Computed values

GaAlP2 (R3m), on the lattice of InAlP2 by LDA → mean electron effective mass 0.10 m_e